VTaC2 in P4/mmm, No. 123; SevenNet-l3i5 (machine-learned potential); minimum optical phonon frequency ω_min at the Γ point (imaginary modes negative): 113.0 cm^-1
MgGeAs2 in Pna21, No. 33; GGA-PBE; minimum optical phonon frequency ω_min at the Γ point (imaginary modes negative): 52.60 cm^-1
Sn3Ge3Si4 in Imm2, No. 44; SevenNet-0 (machine-learned potential); minimum optical phonon frequency ω_min at the Γ point (imaginary modes negative): 40.55 cm^-1
YSc in P-6m2, No. 187, -2.4% biaxial strain in the (0001) plane; GGA-PBE; minimum optical phonon frequency ω_min at the Γ point (imaginary modes negative): 104.9 cm^-1
In3GaSb4 in Pmm2; MACE-MPA-0 (machine-learned potential); minimum optical phonon frequency ω_min at the Γ point (imaginary modes negative): 41.61 cm^-1
GeBiSbTe4, freestanding sheet, +1% biaxial strain in its plane; GGA-PBE; minimum optical phonon frequency ω_min at the Γ point (imaginary modes negative): 26.28 cm^-1
Sc4Ga3AlN8 in P3m1, No. 156; PET-OMat-S (machine-learned potential); minimum optical phonon frequency ω_min at the Γ point (imaginary modes negative): 54.67 cm^-1
ZrGeO4 in I-4m2, at 8 GPa; GGA-PBEsol; minimum optical phonon frequency ω_min at the Γ point (imaginary modes negative): 160.5 cm^-1; ⟨ε_∞⟩: 4.340; n_avg (long-wavelength limit, mean over directions): 2.083; optical anisotropy Δn (n_e − n_o): 0.019
In3Al3PSb5 in P3m1, No. 156; PET-MAD-S 1.6 (machine-learned potential); minimum optical phonon frequency ω_min at the Γ point (imaginary modes negative): 25.81 cm^-1
Al3PAs2 in P63mc, No. 186; GFN1-xTB (tight binding); minimum optical phonon frequency ω_min at the Γ point (imaginary modes negative): 37.29 cm^-1
KEuHfMoO6 in F-43m, No. 216; PET-OMat-S (machine-learned potential); minimum optical phonon frequency ω_min at the Γ point (imaginary modes negative): -128.3 cm^-1
Cd3S2Se in P3m1, -1% biaxial strain in the (0001) plane; Stillinger-Weber (force field); minimum optical phonon frequency ω_min at the Γ point (imaginary modes negative): 70.48 cm^-1
InTe, freestanding sheet; GGA-PBEsol; minimum optical phonon frequency ω_min at the Γ point (imaginary modes negative): 30.61 cm^-1
CoCuIn in P3m1; MACE-MPA-0 (machine-learned potential); minimum optical phonon frequency ω_min at the Γ point (imaginary modes negative): 33.76 cm^-1
Sc4GaN5 in R-3m, No. 166; GGA-PBEsol; minimum optical phonon frequency ω_min at the Γ point (imaginary modes negative): 100.7 cm^-1
Ge2SiC in Pmm2, +2% uniaxial strain along [010]; r²SCAN; minimum optical phonon frequency ω_min at the Γ point (imaginary modes negative): 140.9 cm^-1
WC-type NbN in P-6m2, No. 187, at 2.5 GPa; PET-OMAD-S (machine-learned potential); minimum optical phonon frequency ω_min at the Γ point (imaginary modes negative): 513.6 cm^-1
löllingite-type RuAs2, +0.75% uniaxial strain along [010]; GGA-PBEsol; minimum optical phonon frequency ω_min at the Γ point (imaginary modes negative): 128.8 cm^-1
ZrSi2Ge3 in I-4m2, No. 119; GGA-PBEsol; minimum optical phonon frequency ω_min at the Γ point (imaginary modes negative): -34.77 cm^-1
1T-HfSe2; optB88-vdW; minimum optical phonon frequency ω_min at the Γ point (imaginary modes negative): 92.48 cm^-1
MoSeTe in P63mc, No. 186; rev-vdW-DF2; minimum optical phonon frequency ω_min at the Γ point (imaginary modes negative): 26.59 cm^-1
wurtzite MgTe in P63mc; PBE+D3; minimum optical phonon frequency ω_min at the Γ point (imaginary modes negative): 36.63 cm^-1; ⟨ε_∞⟩: 5.490; n_avg (long-wavelength limit, mean over directions): 2.343; optical anisotropy Δn (n_e − n_o): 0.026
Ga3AlAs4 in Amm2, No. 38, +2.25% shear strain between [100] and [010]; MACE-MPA-0 (machine-learned potential); minimum optical phonon frequency ω_min at the Γ point (imaginary modes negative): 59.42 cm^-1
half-Heusler HfNiSi; SevenNet-0 (machine-learned potential); minimum optical phonon frequency ω_min at the Γ point (imaginary modes negative): 174.2 cm^-1